Task: estimate the r2SCAN+rVV10 result for one NO molecule in a-SiOCN containing 11 at.% H (Si$_{40}$O$_{40}$N$_{18}$C$_{10}$H$_{14}$ cell) (at one cell's bottleneck, in a ring of 8 Si, 2 C, 1 N and 5 O atoms, centred 1.96 Å from the nearest atom of the undisturbed glass, closest contact N to H 2.33 Å) (remark: the glass is a bond-switching model; the search can miss sites where the gas takes an electron or reacts).
Answer: distance covered in the barrier-crossing hop 4.6 Å, largest net atomic displacement in the glass network on barrier crossing 0.5 Å, single-hop migration barrier from the shallower site (coarser settings) 0.37 eV and single-jump E$_{a}$ from the more stable side (coarser settings) 0.90 eV

Task: estimate the r2SCAN+rVV10 result for one H2O molecule in a-TiSi$_{2}$O$_{6}$ (at one cell's bottleneck, in a ring of 1 Ti, 5 Si and 6 O atoms, centred 1.7 Å from the nearest atom of the undisturbed glass, closest contact H to O 1.68 Å) (remark: a learned potential made the glass).
Answer: distance covered in the barrier-crossing hop 4.7 Å, largest net atomic displacement in the glass network on barrier crossing 0.6 Å, single-hop migration barrier from the shallower site (coarser settings) 0.80 eV and single-jump E$_{a}$ from the more stable side (coarser settings) 1.20 eV